DFT results

With LAK on r2SCAN geometries, we obtain for an O atom (bonded to 1 Ga and 2 Zn; 3.38 Å from the defect) at interstitial H (charge -1; as H on metal; nearest metals Zn at 1.7 Å, Zn at 1.7 Å, Ga at 2.9 Å, Zn at 3.1 Å and Ga at 3.4 Å) in amorphous In-Ga-Zn-O (In:Ga:Zn = 1:3:6) (remark: such values missed their lab check; a learned potential made the glass; usually not the lowest form at this charge) a C_Q (e²qQ/h) of ¹⁷O of 4.54 MHz.